Mg14NiMnO16 (Pmmm) was studied in r2SCAN+U, where its electron m* (∥ c) equals 48 m_0.

Within r2SCAN meta-GGA, Sc2NbCo2 (Immm) is found to have a ħω_p of 3.16 eV, a root-mean-square Fermi velocity of 3.04 ×10⁵ m/s, a ρ·λ of 17.2 ×10⁻¹⁶ Ω m², a lowest free-carrier plasma energy of 1.86 eV, a highest plasma frequency ω_p in any direction of 4.33 eV and a product of resistivity and electron mean free path along the most favourable axis of 10.2 ×10⁻¹⁶ Ω m².

Within r2SCAN meta-GGA, Y2RuIn (P4/mmm) is found to have an electron occupation of the 5p subshell per indium atom of 2.2 and an occupied In 5p band center relative to the Fermi level of -2.01 eV.

Within r2SCAN+U, Sr2LuCrO6 (C2/m) is found to have an energy separation between the spin-up and spin-down valence band maxima of 0.35 eV and an energy of the other spin channel's band edge above the conduction band minimum of 0.96 eV.

K3NaCr2O8 (C2/c) was studied in r2SCAN shifted to the HSE06 gap, where its direct optical absorption onset E_onset at 1 μm⁻¹ equals 4.57 eV, its computed offset of the absorption onset above the band gap equals 0.11 eV, its direct optical absorption onset E_onset at 10 μm⁻¹ equals 4.62 eV, its optical absorption coefficient for vertical transitions at a wavelength of 589 nm equals 0.00 per μm and its photovoltaic efficiency limit of a 0.5 μm film from direct optical transitions equals 0.0 %.

CaLa5Ir4 (C2/m) was studied in r2SCAN meta-GGA, where its Im ε_inter at ħω = 0.5 eV equals 57, its Im ε_inter at ħω = 0.75 eV equals 43, its Im ε_inter at ħω = 1 eV equals 28, its Im ε_inter at ħω = 1.25 eV equals 19, its Im ε_inter at ħω = 1.5 eV equals 14 and its Im ε_inter at ħω = 2 eV equals 17.

Ti5AlSn2 (I4/mcm) was studied in r2SCAN meta-GGA, where its DOS at E_F equals 0.87 per eV per atom.

RbYbP4O12 (P21/c) was studied in r2SCAN meta-GGA, where its Bader volume averaged over Rb sites equals 26.7 Å^3, its Bader volume averaged over Yb sites equals 11.8 Å^3, its Bader volume averaged over P sites equals 2.9 Å^3 and its Bader volume averaged over O sites equals 15.4 Å^3.